- cubic TaN (100)/hexagonal BN (0001) interface, lattice match 2: r2SCAN+rVV10 (remark: this method failed a lab check: work of separation) ideal work of separation 0.511 J/m2
- P63/mmc MoTe2(0001) on Pa-3 RuTe2(110), fit 2: r2SCAN+rVV10 ideal work of separation 0.271 J/m2, d_min (film–substrate) 3.01 Å, interface dipole -0.364 eV